When Ac4O5Te [P-3m1] is calculated with a calculation of effective masses (r²SCAN on HSE06's structure, without spin-orbit coupling) (remark: or more), the hole effective mass in the heaviest direction is 50 m_e.
When Al2GeSiS2 [P21/m] is calculated with a calculation of effective masses (r²SCAN on HSE06's structure, without spin-orbit coupling), the effective hole mass mh* along the direction of smallest mass is 0.16 m_e, the energy separation to the next band at the valence band maximum is 0.07 eV, the minimum CB to CB+1 separation ΔE_min around the CBM is 0.00 eV, the smallest energy separation to the next band among states near the valence band maximum is 0.04 eV, the splitting between the spin-up and spin-down conduction band minima is 0.00 eV and the magnitude of the exchange splitting of the valence band edge is 0.00 eV.